With transition-state theory on rev-vdW-DF2//r2SCAN+rVV10, we obtain for the reaction O-H* + Ru(EtCp)2 → O-Ru(EtCp)* + EtCpH (Ru(EtCp)2 = bis(ethylcyclopentadienyl)ruthenium) at a full inhibitor layer of butyltrihydroxysilane (bound by Si(nBu)(OH)3 + H* → SiC4H11O2* + H2O; 2.8 per nm²) on amorphous SiO2 with 4.1 OH per nm² (1.45 nm² cell, gas at 10 Pa) (remark: not checked against measurements; from a constrained structure, not a true saddle; one patch of a glass that a learned potential made; the slab has a lower form; with estimated vibrations) a log10 of the rate constant of the reaction from the adsorbed state in s⁻¹ (250 °C) of -18.6.
With DFT-r2SCAN, we obtain for an O atom (neighbours Ga at 1.89 Å (which has 4 O), Zn at 1.98 Å (4 O), Zn at 2.03 Å (4 O), Zn at 2.10 Å (3 O); 3.37 Å from the defect) at an O vacancy (charge +1; the missing O was bonded to 4 Zn; nearest metals Zn at 1.8 Å, Zn at 2.3 Å, Zn at 2.5 Å, Zn at 2.7 Å and Zn at 3.1 Å) in amorphous gallium zinc oxide with an atomic Ga:Zn ratio of 1:5 (remark: a learned potential made the glass; it may ionize in a larger cell; this form is never the stable one in HSE06) a net s spin on the atom (in its PAW sphere) of 0.009 electrons and a net p spin on the atom (in its PAW sphere) of 0.026 electrons.
Calculations on AlH2(MeCp) adsorbed on Al/Sc-terminated Al3Sc(111) with rev-vdW-DF2 (remark: some starts fell apart, so it may be short-lived) yield a zero-point energy change on adsorption of 0.03 eV, a net Bader charge on the adsorbate of -0.53 e, a work function change on adsorption (one adsorbate per 1.16 nm²) of -0.45 eV and a highest harmonic wavenumber of the adsorbate of 3151 cm-1.
Calculations on the Σ3 (110) twist grain boundary in diamond-cubic Ge with DFT-HSE06 (remark: from thin grains and few k-points, so it can be tenths of an eV off) yield a calculated band gap of 0.69 eV, a highest occupied level relative to the bulk valence band maximum of -0.08 eV and a lowest empty level relative to the bulk conduction band minimum of -0.10 eV.
With DFT-r2SCAN, we obtain for a Ga–H defect pair (Ga_Si–H_i) in 4H-silicon carbide [P63mc] (4H polytype, charge 0, C1 symmetry, atom: the defect's H, with 1 C and 1 Ga as neighbours) a single-atom (Einstein) wavenumber (stiffest axis, with all other atoms held) of 2865 cm-1, a single-atom (Einstein) wavenumber (middle axis, with all other atoms held) of 1259 cm-1 and a single-atom (Einstein) wavenumber (softest axis, with all other atoms held) of 605 cm-1.
With PBE0-D3(BJ)//ωB97X-D3(BJ), we obtain for gaseous CuO (name: copper monoxide) (remark: not checked against measurements; lacks the spin-orbit correction) a vertical electron affinity of 1.31 eV.
Calculations on the bond-breaking step that turns adsorbed SiHCl2 into adsorbed SiCl2 plus hydrogen adatom on Co/Si-terminated CoSi2(110) with RPBE//rev-vdW-DF2 (remark: not checked against measurements) yield a reaction energy (each species adsorbed separately) of 0.06 eV.
With r2SCAN+rVV10, we obtain for the reaction NH3(g) → NH2* + H* (dissociative adsorption) at facing atoms of two dimer rows (bare Si and bare Si) on bare Si(001) slab with 2×1 surface periodicity (2.36 nm² cell) (remark: the path was followed in a higher electronic state) a length of the new N-Si bond in the product of 1.72 Å and a length of the new H-Si bond in the product of 1.49 Å.
With HSE06 on r2SCAN geometries, we obtain for an H atom (of a hydroxyl; nearest O at 0.969 and 2.47 Å; its O has Ga at 1.92 Å (which has 5 O), In at 2.21 Å (6 O), In at 2.52 Å (6 O)) at interstitial H (charge +1; as a hydroxyl; nearest metals Ga at 2.4 Å, In at 2.6 Å, Ga at 2.9 Å, In at 3.0 Å and In at 3.2 Å) in amorphous indium gallium oxide with an atomic In:Ga ratio of 1:1 (remark: such values missed their lab check, which had only other elements; a learned potential made the glass) a quadrupole coupling C_Q of ²H of 0.291 MHz and a field-gradient asymmetry η of 0.05.
With r2SCAN+rVV10, we obtain for a free-standing Hf0.5Zr0.5O2 slab (parent phase: polar orthorhombic Pca21, orientation: (001), cation layers: 6) (polar axis c, Hf and Zr in alternate planes, with 1 × (Cl⁻ added on the positive face and H⁺ added on the negative face) per 26 Å² cell) (remark: not checked against measurements) a spacing between cation layers 1 and 2 (counted from the polarization's positive face) of 2.362 Å, a spacing between cation layers 2 and 3 (counted from the polarization's positive face) of 2.500 Å, a spacing between cation layers 3 and 4 (counted from the polarization's positive face) of 2.511 Å, a spacing between cation layers 4 and 5 (counted from the polarization's positive face) of 2.539 Å and a spacing between cation layers 5 and 6 (counted from the polarization's positive face) of 2.498 Å.
With ωB97M-V/C-PCM//B3LYP-D4, we obtain for aqueous-phase scission of the silicon–germanium bond in SiH(GeH3)(SiH3)-GeH3 (a molecular model for SiGe) by the F⁻ ion (3 further explicit waters, etchant at 1 mol/L, associative path) (remark: this method missed its lab check; no saddle was found, so a constrained structure stands in for it) a Gibbs energy of the second transition state relative to the separated reactants (Si-Ge breaks, 25 °C) of 73.7 kJ/mol.
Calculations on a Re self-interstitial (Re_i) in Re2Al [I4/mmm] with DFT-PBEsol (remark: the same calculation in r2SCAN missed its lab check on diffusion in compounds; a lower path may exist) yield a migration barrier (in the basal plane) of 0.78 eV, an activation energy of diffusion, formation plus migration (in the basal plane, stoichiometric crystal at 300 °C) of 8.97 eV, a migration barrier counted from the lowest metastable state on its path (in the basal plane) of 0.30 eV, a migration barrier (along c) of 0.79 eV and an activation energy of diffusion, formation plus migration (along c, stoichiometric crystal at 300 °C) of 8.97 eV.